Calculations on a TiGeO₄(100) slab (space group Pmn2₁, no. 31) (film thickness 8.7 Å) with MACE-MPA-0 (machine-learned potential) yield a surface energy of 1.31 J/m².